First-principles data

Formula & Space group & Case & Functional & Remark & Result \\
\hline
alpha-quartz SiO2 & P3221 & C on Si's site next to interstitial H, charge -1, atom: O with 1 C at 1.41 Å and 1 Si at 1.63 Å, 1.4 Å from the defect & r2SCAN ΔSCF & such values missed their lab check & core-level O 1s binding-energy shift (relative to the perfect crystal) -0.80 eV; initial-state part of the O 1s shift (relative to the perfect crystal) -0.55 eV; final-state (screening) part of the O 1s shift (relative to the perfect crystal) -0.25 eV \\
low-density non-crystalline InGaZnO₄ (mass density 5.53 g/cm³) & - & Ga atom (with a share of the trapped electrons; neighbours O at 1.87 and 2.03 Å; nearest metal Zn at 2.53 Å; 3.81 Å from the defect) at interstitial H (charge -1; as a hydroxyl; nearest metals Ga at 2.2 Å, Zn at 2.4 Å, In at 2.7 Å, Ga at 2.8 Å and Zn at 2.9 Å) & r2SCAN ΔSCF & not checked against measurements; a learned potential made the glass; metals trap two of the electrons, and in HSE06 such forms are almost never as stable as charge +1; includes a lasting rearrangement of the glass; without the cell's charged background, about 0.2 eV higher per unit of positive charge & core-level Ga 2p binding-energy shift (relative to its element's mean in the defect-free film) 0.31 eV \\
gas-phase reaction Bi(NiPr2)3 → Bi(NHiPr)(NiPr2)2 + propene & - & - & ωB97M-V//PBE0-D3(BJ) & not checked against measurements & reaction enthalpy at 298 K 42.9 kJ/mol; Gibbs energy of reaction at 298 K and 1 bar -18 kJ/mol; Gibbs energy of reaction at 500 K and 1 bar -60 kJ/mol; Gibbs energy of reaction at 700 K and 1 bar -100 kJ/mol \\
Si(111):H (one H per top Si atom) after 2.6 nm⁻² of the H is displaced by F & - & 1.15 nm² surface cell & r2SCAN+rVV10 & - & number of broken back bonds in the cell 0.0 \\
reaction Rh(acac)2* + H* → Rh(acac)* + Hacac* on Si-terminated MnP-type RhSi(011) (axes b < a < c) & - & Hacac: acetylacetone (enol), acac: acetylacetonate & harmonic transition-state theory on rev-vdW-DF2 & this method missed its lab check on barriers & log10 of the forward rate constant in s⁻¹ (200 °C, per site at unit coverages) 0.3; log10 of the forward rate constant in s⁻¹ (300 °C, per site at unit coverages) 2.5; log10 of the forward rate constant in s⁻¹ (400 °C, per site at unit coverages) 4.1; log10 of the backward rate constant in s⁻¹ (300 °C, per site at unit coverages) 2.1 \\
gaseous W(NH2O)(OH)Cl2 & - & - & ωB97M-V//ωB97X-D3(BJ) & - & ground-state spin multiplicity 3 \\
amorphous InGaZnO_x (In/Ga/Zn molar ratio 4/1/1) & - & O atom (neighbours Ga at 1.85 Å (which has 4 O), Zn at 2.00 Å (5 O), In at 2.24 Å (5 O); 2.35 Å from the defect) at an O vacancy holding one H (charge 0; as H on metal; the missing O was bonded to 3 In and 1 Ga; nearest metals In at 1.8 Å, In at 1.9 Å, In at 2.5 Å, In at 3.3 Å and In at 3.4 Å) & LAK on r2SCAN geometries & not checked against measurements; a learned potential made the glass; it may ionize in a larger cell; this form is never the stable one in HSE06 & isotropic ¹⁷O hyperfine coupling -62.4 MHz; principal ¹⁷O hyperfine value (smallest in size) -51.1 MHz; principal ¹⁷O hyperfine value (middle in size) -51.3 MHz; principal ¹⁷O hyperfine value (largest in size) -85.0 MHz \\
CNH(a) → CN(a) + H(a) on the Si-terminated (111) face of NiSi₂ & - & - & optB88-vdW//rev-vdW-DF2 & the same calculation in rev-vdW-DF2 missed its lab check & activation barrier from the adsorbed reactant 0.61 eV \\
gas-phase dissociative electron attachment e⁻ + EtCpH → EtCp + H⁻ & - & parent molecule: 1-ethylcyclopentadiene & ωB97M-V//ωB97X-D3(BJ) & not checked against measurements & thermochemical threshold energy at 0 K 2.63 eV \\
gas-phase dissociation Ru(chd)(CO)3 → Ru(chd)(CO)2 + CO & - & chd: 1,3-cyclohexadiene & B2GP-PLYP-D3(BJ)//ωB97X-D3(BJ) & not checked against measurements & bond dissociation energy at 0 K 1.82 eV \\
amorphous In-Zn oxide (In:Zn = 1:3) & - & O atom (neighbours Zn at 1.97 Å (which has 4 O), Zn at 2.01 Å (4 O), Zn at 2.01 Å (4 O), Zn at 2.07 Å (4 O); 2.76 Å from the defect) at interstitial H (charge -1; as H on metal; nearest metals Zn at 1.6 Å, Zn at 1.9 Å, In at 2.7 Å, Zn at 2.9 Å and Zn at 2.9 Å) & HSE06 on r2SCAN geometries & such values missed their lab check; a learned potential made the glass; usually not the lowest form at this charge; includes a lasting rearrangement of the glass & quadrupole coupling C_Q of ¹⁷O 4.70 MHz; field-gradient asymmetry η 0.08 \\
EtSH adsorbed on bare monoclinic HfO2(001) & - & non-dissociative adsorption, θ = 0.95 nm⁻² & RPBE-D3//r2SCAN+rVV10 & not checked against measurements; the surface is metastable, as it has a lower form; at best metastable, as a reacted form is lower in r2SCAN+rVV10 & adsorption energy (negative if bound) -1.00 eV \\
pristine (0001) facet of Ru & - & ordered monolayer of the alkyne C8H6 (R-C≡CH → RCC* + ½ H2, R = phenyl), packing density 3.97 molecules/nm², 2 per supercell & rev-vdW-DF2 & this kind of calculation missed its lab check; such changes were mostly too negative & change in work function on coating -1.24 eV \\
zinc-blende GaAs & F4̄3m & (C_As–Hᵢ) defect complex, charge 0, atom: C with 1 H at 1.11 Å and 3 Ga at 2.03 to 2.04 Å, part of the defect & PBEsol ΔSCF on r2SCAN geometries & such values missed their lab check; one k-point can split like atoms by about 0.3 eV & core-level C 1s binding-energy shift (relative to C on As's site at charge -1) 0.23 eV \\
β-Si₃N₄(0001) covered with NH₂ (6.0 nm⁻²) and NH (6.0 nm⁻²) & - & gain peak (mostly the N-H stretch of hydrogen-bonded NH2 bonded to Si) in the infrared difference spectrum (after less before, reacting groups only, field normal to the surface, 20 cm-1 line width) of the step N-H* + Hf(NEtMe)4 → N-Hf(NEtMe)3* + HNEtMe, cell area 1.5 nm² & r2SCAN+rVV10 & such values missed their lab check in r2SCAN+rVV10; the product may have lower forms & harmonic wavenumber 3385 cm-1 \\
AlI3 adsorbed on Al/Ni-terminated NiAl(110) & - & - & RPBE//rev-vdW-DF2 & the same calculation in rev-vdW-DF2 missed its lab check on binding energies & harmonic free energy of adsorption at 10 Pa (200 °C) 0.49 eV; harmonic free energy of adsorption at 10 Pa (300 °C) 0.75 eV; harmonic free energy of adsorption at 10 Pa (400 °C) 1.01 eV \\
Mo segregated at the Σ5 (210)[001] symmetric tilt grain boundary in bcc W & - & on a W site at a distance of 1.0 Å from the grain boundary plane, 1 solute atom per 0.90 nm² of boundary & DFT (r2SCAN) & this method missed its lab check & segregation energy from a substitutional site in bulk W (negative if bound) -0.12 eV \\
H interstitial in amorphous Ga-Zn-O (Ga:Zn = 1:1) & - & 162-atom supercell, sample 8 & HSE06 (relaxed in HSE06) + transition-state theory with r2SCAN prefactors & a learned potential made the glass; the activation energy is too high, to judge by measurements & log10 of the defect's diffusivity in cm²/s (charge +1, at 100 °C) -16.0; log10 of the defect's diffusivity in cm²/s (charge +1, at 200 °C) -13.0; log10 of the defect's diffusivity in cm²/s (charge +1, at 300 °C) -11.0; log10 of the defect's diffusivity in cm²/s (charge +1, at 400 °C) -9.7 \\
isolated B⁰–P⁰ atom pair & - & lowest electronic state obtained, classical binary collision, repulsive part of the potential only, phosphorus on boron at rest, incident energy in the lab frame & scalar-relativistic r2SCAN & not checked against measurements & nuclear stopping cross section (at 387 eV) 262 eV Å²; nuclear stopping cross section (at 1160 eV) 382 eV Å²; nuclear stopping cross section (at 3865 eV) 516 eV Å²; nuclear stopping cross section (at 11596 eV) 541 eV Å² \\
reaction Al(Me-amd)(CH3)2* → Al(Me-amd)(CH3)* + CH3* on Ni(111) & - & Me-amd: N,N'-dimethylacetamidinate & harmonic transition-state theory on RPBE//rev-vdW-DF2 & the reactant is unbound in this method, so this means little & log10 of the forward rate constant in s⁻¹ (200 °C) 10.2; log10 of the forward rate constant in s⁻¹ (300 °C) 10.6; log10 of the forward rate constant in s⁻¹ (400 °C) 10.9 \\
substitutional Hf at the Co site 0.1 Å below the Co/Si-terminated CoSi(100) surface & - & - & BEEF-vdW on rescaled rev-vdW-DF2 geometries & the same calculation in rev-vdW-DF2 missed its lab check on pure metals & segregation energy (from the like site 4.3 Å deep, negative if this site is favored) -1.92 eV \\
Al(N(CH3)2)(CH3)2 adsorbed on Mo(321) & - & - & RPBE//rev-vdW-DF2 & the same calculation in rev-vdW-DF2 missed its lab check; some starts fell apart, so it may be short-lived & adsorption energy (negative if bound) -1.50 eV; formation energy (against Al(s), CH4(g), NH3(g) and H2(g)) 1.89 eV \\
H-transfer step from adsorbed CH₂NH to the Cu(111) surface, CH₂NH* → CHNH* + H* & - & - & rev-vdW-DF2 & - & C-H distance in the transition state (breaking bond) 1.58 Å; magnitude of the transition state's imaginary frequency (rigid slab) 1031 cm-1; net Bader charge on the adsorbate in the transition state -0.37 e; zero-point correction to the forward barrier -0.20 eV \\
natively oxidised tungsten (modelled by amorphous WO₃ with 4.1 OH per square nanometre) against amorphous SiO₂ with 4.1 OH per square nanometre & - & initial uptake of tricarbonyl(trimethylenemethane)ruthenium after the inhibitor (dimethylamino)trimethylsilane (100 Pa; a full layer wherever it stays), precursor partial pressure 10 Pa & transition-state theory on ωB97M-V//r2SCAN+rVV10 (no better than guessing on published processes) & r2SCAN+rVV10 missed its lab check on sticking probabilities; first steps on ideal surfaces, not a film's selectivity; one patch of a glass that a learned potential made; the limits are for a further step that takes 1 s or no time; the reference surface relaxed to a lower form; the slab has a lower form; this approach missed its lab check on selectivity; uptake on SiO2 is rough; uptake on oxidised W is rough & lower limit of log10 of the uptake rate on oxidised W over that on SiO2 (150 °C) -11.1; lower limit of log10 of the uptake rate on oxidised W over that on SiO2 (250 °C) -11.3; upper limit of log10 of the uptake rate on oxidised W over that on SiO2 (150 °C) 2.1; upper limit of log10 of the uptake rate on oxidised W over that on SiO2 (250 °C) 1.9 \\
SiO* + * → O* + Si* on Ir(211), with * a surface site & - & - & harmonic transition-state theory on optB88-vdW//rev-vdW-DF2 & the same calculation in rev-vdW-DF2 missed its lab check on barriers; the saddle has no imaginary mode on a rigid slab & log10 of the forward rate constant in s⁻¹ (200 °C) -0.4; log10 of the forward rate constant in s⁻¹ (300 °C) 1.9; log10 of the forward rate constant in s⁻¹ (400 °C) 3.6; log10 of the backward rate constant in s⁻¹ (300 °C, per site at unit coverages) 2.1; log10 of the reaction probability per collision from the gas (300 °C) 0.0 \\
first transition state in the aqueous cleavage of the B-F bond of [B(OH)3-F]⁻ by water (helped by HF) & - & 3 further explicit waters, etchant at 1 mol/L, dissociative path; at this point: B-F breaks and H transfer & ωB97M-V/SMD//B3LYP-D4 & - & B-F Wiberg bond order (bond to the leaving group) 0.26; intrinsic atomic orbital charge on the central B 0.94 e; intrinsic atomic orbital charge on the leaving F -0.62 e \\
CH₂CH + O → C₂H₂ + OH reaction with all species adsorbed on Rh(111) & - & - & rev-vdW-DF2 & a lower path, on which other bonds change too, may exist & C-H distance in the transition state (breaking bond) 1.41 Å; H-O distance in the transition state (forming bond) 1.35 Å; magnitude of the transition state's imaginary frequency (rigid slab) 1573 cm-1; net Bader charge on the adsorbate in the transition state -0.86 e; zero-point correction to the forward barrier -0.13 eV \\
3C-SiC & - & Pt_Si center, charge state +2, free-carrier scattering neglected, defect concentration 1 × 10²⁰ cm⁻³ & HSE06 (partly with r2SCAN force constants) + T-matrix and Boltzmann transport & the same calculation in r2SCAN missed its lab check on dopants that give free carriers; from a small supercell, whose images affect the defect strongly & mean phonon-defect scattering rate from the mass change alone (2 THz) 3.8 ns⁻¹; mean phonon-defect scattering rate from the mass change alone (3 THz) 51 ns⁻¹; mean phonon-defect scattering rate from the mass change alone (4 THz) 760 ns⁻¹; mean phonon-defect scattering rate from the mass change alone (6 THz) 130 ns⁻¹; mean phonon-defect scattering rate from the mass change alone (8 THz) 65 ns⁻¹; mean phonon-defect scattering rate from the mass change alone (12 THz) 64 ns⁻¹ \\
a 6-atom W cluster on bare θ-TaN(0001), ending in Ta & - & lowest form found, unreacted with the surface & r2SCAN+rVV10 & this method missed its lab check; a larger cell may hold a lower, longer shape; the program warned about an electronic state; the slab's magnetism may be an artefact & binding energy per atom against isolated adatoms (positive if bound) 0.70 eV; energy to detach one atom as an isolated adatom 0.96 eV; energy per atom relative to the bulk metal 1.17 eV; binding energy per atom against free atoms (positive if bound) 7.18 eV; energy to split into adsorbed clusters of 4 and 2 atoms 0.56 eV; energy to split into adsorbed clusters of 3 and 3 atoms 1.17 eV \\
amorphous InGaZnO_x (In/Ga/Zn molar ratio 1/2/1) & - & O atom (bonded to 2 Ga and 1 Zn; 3.96 Å from the defect) at an O vacancy (charge 0; the missing O was bonded to 1 In and 2 Ga; nearest metals In at 1.6 Å, Ga at 1.7 Å, Ga at 2.1 Å, Ga at 3.5 Å and Ga at 3.7 Å) & LAK on r2SCAN geometries & such values missed their lab check; a learned potential made the glass & quadrupole coupling C_Q of ¹⁷O 2.95 MHz \\